compound; symmetry; case; measured; method; remark; result
hexagonal YSeH; P-6m2; +2.4% uniaxial strain along [11-20]; -; HSE06@PBE; -; theoretical smallest direct gap 2.662 eV
L12-ordered Au3Cu; -; +2% uniaxial strain along [001], other dimensions held; -; EAM (force field); -; lowest optical phonon at the zone centre (negative if imaginary) 76.04 cm⁻¹
orthorhombic CdHgBr2I2; Pmm2; -; -; PBE+D3(BJ); without LO-TO splitting; top optical phonon 173 cm-1
orthorhombic RbV2F7 (rubidium vanadium fluoride); Cmmm; -; -; PBE+U; -; net moment 0.00 μB/atom
zinc-blende CdTe; F-43m; -0.5% uniaxial strain along [111]; unstrained CdTe (zinc blende, F-43m): band gap 1.5 eV; GW (G0W0 from PBE); -; theoretical smallest direct gap 1.445 eV
trigonal Sn5Si3 (tin silicide); P3m1; -; -; MACE-MPA-0 (machine-learned potential); -; "elastic constant C44 14.87 GPa; Poisson's ratio (Hill average) 0.359; Vickers hardness (empirical estimate) 2.501 GPa; longitudinal speed of sound in a polycrystal 3.972 km/s; transverse speed of sound in a polycrystal 1.862 km/s; elastic Debye temperature 202.1 K"
trigonal TiMoCN; P3m1; -; -; vdW-DF2; -; "density of states within about 0.2 eV of the Fermi level 0.498 states/eV per atom; mean Fermi velocity 3.007 10⁵ m/s"
trigonal ScIn2AlN4 (scandium indium aluminum nitride); P3m1; -; -; DFT-LDA; -; hole mass (harmonic mean over directions) 0.589 m_e
monoclinic TiCl4 (titanium tetrachloride); P2/c; on the lattice of HfCl4; -; r²SCAN+D3(BJ); -; theoretical smallest direct gap 2.783 eV
tetragonal NdPd2Si2 (neodymium palladium silicide); I4/mmm; +0.8% biaxial strain in the (001) plane; -; r2SCAN meta-GGA; -; "density of states within about 0.2 eV of the Fermi level 0.624 states/eV per atom; spin polarisation near the Fermi level 10.23 %; largest spin moment on one atom 2.790 μB"
hexagonal Ta3Co3Ge2Si; P-6; -; -; SevenNet-0 (machine-learned potential); -; "shear modulus (Hill average) 41.88 GPa; Young's modulus (Hill average) 116.8 GPa; elastic constant C11 223.3 GPa; elastic constant C12 153.2 GPa; elastic constant C13 168.4 GPa; elastic constant C33 234.8 GPa"
monoclinic Zr2TiPdSi4 (zirconium titanium palladium silicide); Pm; -1.2% biaxial strain in the (010) plane; -; r2SCAN meta-GGA; -; "lattice constant a 4.976 Å; lattice constant b 3.739 Å; lattice constant c 7.123 Å; density 5.627 g/cm³; mean distance to the nearest neighbour 2.501 Å; shortest distance from Zr to its first shell of neighbours 2.637 Å"
GeSi5; P3m1; +2% biaxial strain in the (0001) plane, other dimensions held; -; DFT (PBE); doubtful; energy relative to the unstrained cell 10.95 meV/atom
baddeleyite-type hafnium oxide; -; at 2.5 GPa; -; DFT (PBEsol); -; "longest distance from Hf to its first shell of neighbours 2.213 Å; change in volume -1.418 %"
rhombohedral WMoS4 (tungsten molybdenum sulfide); R3m; -; -; DFT-LDA; -; mean electron mass 0.58 m_e
NiTi2; Fm-3m; -; -; DFT (PBEsol); -; "density 5.345 g/cm³; mean distance to the nearest neighbour 2.498 Å; lattice constant a 5.768 Å; mean distance from the Ti site to its 4 nearest neighbours 2.498 Å"